DFT results

r2SCAN+rVV10 run on CrS in I4/m finished: formation energy = -0.9 eV per atom; vs experiment: CrS (phase not stated): formation enthalpy = -37.2 kcal/mol (298 K)
r2SCAN+U run on Co8O9 in P-31m finished: formation energy = -1.2 eV per atom
r2SCAN+rVV10 run on Eu2GeS4 in P21/m finished: formation energy = -1.6 eV per atom
r2SCAN meta-GGA run on TaCuAlH in P4/nmm finished: formation energy = -0.1 eV per atom
r2SCAN meta-GGA run on Ti6RuB2 in Cmmm finished: formation energy = -0.5 eV per atom
DFT (PBE) run on LaMnO4 in I41/a finished: formation energy = -2.4 eV per atom
r2SCAN meta-GGA run on CsLaNb2O7 in P4/mmm finished: formation energy = -3.1 eV per atom
r2SCAN meta-GGA run on Hg3Te2 in P21 finished: formation energy = -0.1 eV per atom
r2SCAN meta-GGA run on Li2Tl in P6/mmm finished: formation energy = -0.2 eV per atom
r2SCAN+rVV10 run on Gd4BiO4Cl in Cmmm finished: formation energy = -3.2 eV per atom
r2SCAN meta-GGA run on YNi2Si3 in I4/mmm finished: formation energy = -0.7 eV per atom
r2SCAN+rVV10 run on NH4FeBr3 in P1 finished: formation energy = -0.6 eV per atom
HSEsol run on CsLiMgTe2 in I-4m2 finished: formation energy = -1.2 eV per atom
r2SCAN meta-GGA run on ThMgAg2 in Fm-3m finished: formation energy = -0.2 eV per atom
r2SCAN meta-GGA run on LiCrO4 in Cmcm finished: formation energy = -1.6 eV per atom
r2SCAN meta-GGA run on SrMgSiO4 in Pnma finished: formation energy = -3.1 eV per atom